r2SCAN and r2SCAN+rVV10 run on W2MoSe6 in P-6m2 finished: high-frequency dielectric constant = 11.5, ε_ionic = 0.18, refraction index = 3.39, refractive index anisotropy (Δn) = 1.434, normal-incidence reflectance below the band gap = 0.297, electronic contribution to the polarizability = 35.6 Å³ per formula unit
r2SCAN and r2SCAN+rVV10 run on CsSbS6 in P21/c finished: high-frequency dielectric constant = 5.15, ε_ionic = 3.31, refraction index = 2.27, refractive index anisotropy (Δn) = 0.304, normal-incidence reflectance below the band gap = 0.151, electronic contribution to the polarizability = 31.6 Å³ per formula unit
r2SCAN meta-GGA run on shimazakiite-4O (calcium pyroborate) finished: high-frequency dielectric constant = 2.77, ε_ionic = 4.63, refraction index = 1.66, refractive index anisotropy (Δn) = 0.066, normal-incidence reflectance below the band gap = 0.062, electronic contribution to the polarizability = 9.56 Å³ per formula unit
r2SCAN+U and HSE06 run on Ag6NiF8 in R-3 finished: high-frequency dielectric constant = 3.28, ε_ionic = 7.07, refraction index = 1.81, refractive index anisotropy (Δn) = 0.046, normal-incidence reflectance below the band gap = 0.083, electronic contribution to the polarizability = 21.0 Å³ per formula unit
r2SCAN+U and HSE06 run on MnNbO3F in P21/m finished: high-frequency dielectric constant = 3.76, ε_ionic = 13.7, refraction index = 1.94, refractive index anisotropy (Δn) = 0.138, normal-incidence reflectance below the band gap = 0.102, electronic contribution to the polarizability = 8.85 Å³ per formula unit
r2SCAN+U and HSE06 run on ZnNi2TeO6 in Pnnm (remark: has imaginary modes) finished: high-frequency dielectric constant = 4.07, refraction index = 2.02, refractive index anisotropy (Δn) = 0.074, normal-incidence reflectance below the band gap = 0.114, electronic contribution to the polarizability = 13.2 Å³ per formula unit, max. polar LO freq. = 878 cm⁻¹
HSE06 hybrid DFT run on CaAl2Se2S2 in Cccm finished: high-frequency dielectric constant = 4.81, refraction index = 2.19, refractive index anisotropy (Δn) = 0.180, normal-incidence reflectance below the band gap = 0.139, electronic contribution to the polarizability = 22.2 Å³ per formula unit
HSE06 hybrid DFT run on Rb2NaCoF6 in Immm finished: high-frequency dielectric constant = 2.21, refraction index = 1.49, refractive index anisotropy (Δn) = 0.010, normal-incidence reflectance below the band gap = 0.038, electronic contribution to the polarizability = 10.2 Å³ per formula unit